Computed values

Calculations on the etch step (*Si)SiHF2 + H2O(g) → *SiH + SiHF2(OH)(g) (H2O breaking the last Si-Si back bond) on Si(111), with one H on each top Si atom (1.15 nm² cell) with RPBE//r2SCAN+rVV10 (remark: r2SCAN+rVV10 missed its lab check on barriers) yield a forward barrier from the adsorbed state of 1.35 eV, a barrier height relative to the separated reactants of 1.38 eV, a reverse activation energy relative to the adsorbed products of 2.34 eV and an overall energy barrier (largest increase from any state to a subsequent one, including desorption) of 1.38 eV.
With rev-vdW-DF2//r2SCAN+rVV10, we obtain for the reaction O-H* + Si(nPr)(OMe)3 → O-Si(nPr)(OMe)2* + MeOH (first ligand exchange) on hydroxylated α-cristobalite SiO2(101) with 4.9 single silanols per nm² (1.63 nm² surface cell) (remark: r2SCAN+rVV10 missed its lab check on barriers; a higher saddle may lie on the way) an E_a (relative to the adsorbed state) of 0.99 eV, a transition state energy with respect to the isolated reactants of -0.01 eV and a reverse activation energy from the adsorbed products of 1.08 eV.
With RPBE//r2SCAN+rVV10, we obtain for the etch step (*N)2(*NH)SiF + HCl(g) + NH3(g) → (*N)2SiClF···*NH2 + NH3(g) (HCl adding across the Si-N back bond (to *NH), with NH3 as the proton's relay) on (0001) surface of β-Si3N4 terminated by NH2 (6.0 nm⁻²) and NH (6.0 nm⁻²) (1.50 nm² surface cell) (remark: r2SCAN+rVV10 missed its lab check on barriers; a higher saddle may lie on the way; the saddle covers only a later part of the step) an activation energy relative to the start of the reaction path of 2.96 eV and a barrier height relative to the separated reactants of 2.41 eV.
With r2SCAN+rVV10, we obtain for the reaction RuCpEt(CO)2 → Ru(C5H5)Et(CO)* + CO (RuCpEt(CO)2 = dicarbonyl(cyclopentadienyl)(ethyl)ruthenium) on amorphous WO3, OH coverage 4.1 nm⁻² (native WOx model) (1.46 nm² supercell) (remark: this method missed its lab check on barriers; may be too low, as electrons probably enter the slab's coarsely sampled conduction band; one patch of a glass that a learned potential made) an activation energy E_a referenced to the adsorbed state of 1.98 eV and a TS energy relative to separated reactants of 1.16 eV.
Calculations on the reaction GeH2(g) + H* → GeH3* (insertion in a surface bond) at a surface Ge atom next to Ge on hydrogen-terminated Si(001)-2×1 surface (2.36 nm² surface cell) with rev-vdW-DF2//r2SCAN+rVV10 (remark: not checked against measurements) yield an E_a (relative to the adsorbed state) of 0.11 eV, a transition state energy with respect to the isolated reactants of -0.89 eV, a ΔE‡_rev (referenced to an intermediate) of 1.24 eV and a maximum uphill energy along the reaction pathway, from any state to any later one of 0.11 eV.